First-principles data

When Hf-site Y (Y_Hf) in monoclinic HfO₂ (1/8 substitution) is calculated with r²SCAN, the cell spin magnetic moment is 1 Bohr magnetons and the maximum local spin moment is 0.161 Bohr magnetons. When the (010) surface of HfZrO4 (P21/c) (9.8 Å film) is calculated with MACE-MPA-0 (machine-learned potential), the surface energy is 1.1 J/m².